Calculated properties

When the (110) face of orthorhombic Bi2SeO6 (space group Ccce, #68) (5.3 Å thin film) is calculated with HISS+SOC, the CBM depth below vacuum is 3.10 eV. When the (11-20) face of rhombohedral CsO3Cl (space group R3m, #160) (12.7 Å thin film) is calculated with r2SCAN+rVV10, the CBM depth below vacuum is 0.82 eV. When the (11-20) face of rhombohedral AlIn4N2As3 (space group R3m, #160) (5.9 Å thin film) is calculated with PBEsol, the CBM depth below vacuum is 4.58 eV. When the (010) face of orthorhombic TaAgRb2S4 (space group Fddd, #70) (13.5 Å thin film) is calculated with PBEsol, the CBM depth below vacuum is 2.86 eV. When the (11-20) face of rhombohedral CaRbCl3 (space group R3c, #161) (15.1 Å thin film) is calculated with PBEsol+D3, the CBM depth below vacuum is 1.84 eV. When an atomically thin sheet of Ga2InTe3 is calculated with LDA, the CBM depth below vacuum is 3.87 eV. When the (001) face of monoclinic ordered In0.5Al0.5Se (space group C2/c, #15) (9.8 Å thin film) is calculated with PBEsol, the CBM depth below vacuum is 3.74 eV. We ran HSE06 on the (110) surface of BiAlTe3 (space group P21/m) (11.1 Å film) and found that its CBM depth below vacuum is 4.11 eV. When the (010) face of monoclinic BiSrO2Br (space group P2_1/m, #11) (4.2 Å thin film) is calculated with HSE06, the CBM depth below vacuum is 2.57 eV. We ran r2SCAN on the (100) surface of Rb2NiCl5 (space group I4mm) (10.5 Å film) and found that its CBM depth below vacuum is 6.06 eV. We ran r2SCAN on the (11-20) surface of MgHg3SeTe3 (space group R3m) (4.5 Å film) and found that its CBM depth below vacuum is 3.69 eV. When the (100) surface of Fr2PtH2 (space group I4/mmm) (8.8 Å film) is calculated with MS-PBEl, the CBM depth below vacuum is 1.15 eV. We ran PBEsol on the (010) face of monoclinic Ca6SeTe5 (space group C2/m, #12) (19.8 Å thin film) and found that its CBM depth below vacuum is 3.20 eV. We ran PBEsol on the (101) face of tetragonal ordered Li2S0.5Se0.5 (space group P4/mmm, #123) (10.0 Å thin film) and found that its CBM depth below vacuum is 1.31 eV. When the (001) surface of Sr2NbN3 (space group C2/c) (18.7 Å film) is calculated with sX-LDA, the CBM depth below vacuum is 2.23 eV. When the (11-20) face of trigonal ordered InP0.25As0.25Sb0.5 (space group P3m1, #156) (4.4 Å thin film) is calculated with r2SCAN+rVV10, the CBM depth below vacuum is 3.59 eV.